Computed values

r²SCAN predicts that VRuGe (space group P-3m1) has a volume of 14 Å³ per atom.
r²SCAN gives SrPdF<sub>6</sub> (space group R-3m) an energy above hull of 7 meV/atom, a cohesive energy of 3.97 eV/atom and a density of 4.89 g/cm³.
r²SCAN gives PbCd<sub>4</sub>O<sub>5</sub> (space group I4/m) a formation energy of -1.2 eV per atom.
r²SCAN gives Ca<sub>2</sub>MgCu<sub>3</sub>Sn<sub>4</sub> (space group P-4m2) a colour CIELAB (L*) of 74, a colour CIELAB (a*) of 2, a colour CIELAB (b*) of -1 and a colour CIELAB (C*) of 2.
r²SCAN predicts that MnPt<sub>5</sub>Ga (space group P4/mmm) has a sizes of spin moments (with spin-orbit coupling, Mn) of 4.04 μB and a net spin moment (with spin-orbit coupling) of 4.19 μB per formula unit.
r²SCAN gives Sr2AgGe3 (space group Fmmm) a nearest neighbours (Ge–Ge) of 2.46 Å, a nearest neighbours (Ag–Ge) of 2.54 Å, a nearest neighbours (Sr–Ge) of 3.36 Å and a nearest neighbours (Sr–Ag) of 3.42 Å.
r²SCAN gives SrEuZnN<sub>2</sub> (space group I4mm) a magnetisation of 0.91 T and a spin polarisation at Fermi level of 94 %.
r²SCAN predicts that MgSi (space group Pnma) has a resistivity times mean free path along worst axis of 41.1 ×10⁻¹⁶ Ω m².
r2SCAN+rVV10 gives OsBr<sub>2</sub>Cl<sub>8</sub> (space group C2/m) a states at the Fermi level per eV per atom of its element (Os 5d) of 0.64, a states at the Fermi level per eV per atom of its element (Br 4p) of 0.27 and a states at the Fermi level per eV per atom of its element (Cl 3p) of 0.21.
r2SCAN+U shifted to the HSE06 gap gives triclinic Tl3UCl7 (space group P1, #1) a refractive index at long wavelengths of 1.88, an electronic permittivity of 3.53, a refractive index at 589 nm of 1.93, a birefringence at long wavelengths of 0.037, a birefringence at 589 nm of 0.044 and a Abbe number of 24.
r²SCAN predicts that AuInO2 (space group R-3m) has a distance to the next valence band of 0.88 eV.
r²SCAN predicts that Ti<sub>4</sub>TaMo (space group C2/m) has a plasma frequency of 3.14 eV, a rms Fermi velocity of 2.31 ×10⁵ m/s, a resistivity times mean free path of 13.0 ×10⁻¹⁶ Ω m², a lowest plasma frequency of 2.96 eV, a highest plasma frequency of 3.33 eV and a resistivity times mean free path along best axis of 11.2 ×10⁻¹⁶ Ω m².